According to r2SCAN, BaTiF6 [R-3m] (+2.4% uniaxial strain along [11-20]) (remark: without LO-TO splitting) has an ω_max(Γ) of 614 1/cm.

According to r2SCAN, Ba4SiGeS4Se4 [Pm] (+1.5% uniaxial strain along [010]) has a longest Ba bond length in the first coordination shell of 4.167 Å and an average transverse strain of -0.363 %.

According to r2SCAN+D3(BJ), HfZrS2Te2 [Cm] has an enthalpy of formation of -1.5 eV per atom.

At the PBEsol level, Hg5SSe2Te2 [R3m] shows a VRH shear modulus G of 13.57 GPa, an isotropic Young's modulus in the Voigt–Reuss–Hill (VRH) scheme of 37.16 GPa, a C11 of 69.82 GPa, a C12 of 37.75 GPa, a C13 of 33.45 GPa and a C33 of 78.28 GPa.

According to PBE0-1/3, LiYS2 [R-3m] has a calculated lowest direct band-gap energy E_dir of 5.336 eV.

At the r2SCAN level, W2CoCu [Pmm2] shows a mean atomic volume of 13 Å³ per atom.

At the MACE-MPA-0 (machine-learned potential) level, Sc4HfZrIn2 [I4/mmm] shows a mean atomic volume of 23 Å³ per atom.

At the G0W0+BSE level, BeO [P42/mnm] shows a binding energy Eb of the lowest-energy direct exciton of 0.888 eV, a photon energy of the first optically allowed exciton resonance of 9.492 eV, a strong-absorption onset (α = 10 μm⁻¹) of 9.271 eV, a 589 nm reflectivity of 6.205 %, a refractive index at 589 nm of 1.663 and a refractive index at 193 nm of 1.790. As measured, BeO (hexagonal, P63mc) has a refractive index of 1.719 (293 K). As measured, BeO (wurtzite, P63mc) has an exciton binding energy of 175 meV, or 0.175 eV.

At the PBEsol level, RhCu2Zn4 [I4/mmm] (on the lattice of RhPt2Zn4) shows a N(E) within ~0.2 eV of EF of 0.321 states/eV per atom.

At the r2SCAN level, BaHgAsH [P4/nmm] (-0.5% biaxial strain in the (001) plane) shows a N(E) within ~0.2 eV of EF of 0.088 states/eV per atom, a strain energy per atom of 0.255 meV per atom and an average in-plane stress (σxx + σyy)/2 (tensile > 0) of -0.340 GPa.

According to HSE06, Y2BiO2 [I4/mmm] has a N(E) within ~0.2 eV of EF of 0.100 states/eV per atom.

According to rVV10, TlSiTe3 [C2/m] has a mean atomic volume of 33 Å³ per atom.